{"compound": "hexagonal BN(0001)/ZnSiO₃(110) stack", "method": "r2SCAN+rVV10 with HSE06 band edges", "valence offset (film less substrate) [eV]": 2.96, "conduction offset (film less substrate) [eV]": 2.93}
{"compound": "Sr₃P₄(110)/Ag₂ZnSnS₄(110) stack", "method": "r2SCAN+rVV10 with HSE06 band edges", "valence offset (film less substrate) [eV]": 0.61, "conduction offset (film less substrate) [eV]": 0.79}
{"compound": "BAs(110) with a WN(101̄0) overlayer", "method": "r2SCAN+rVV10", "shortest distance across [Å]": 1.48, "interface dipole [eV]": -0.06}
{"compound": "ScSi(010) on trigonal La₂O₃(011̄1)", "method": "r2SCAN+rVV10 with HSE06 band edges", "remark": "this method failed a lab check: a barrier's change between two metals on one substrate", "electron barrier [eV]": 0.58, "hole barrier [eV]": 4.70}